First-principles data

formula; space group; method; D(E) averaged from about 0.2 eV below to about 0.2 eV above E_F [states/eV per atom]; spin polarisation of the electronic states near the Fermi level [%]; highest spin magnetic moment among all atomic sites [Bohr magnetons]
MnSTe; P-6m2, No. 187; rev-vdW-DF2; 0.642; 58.94; 1.724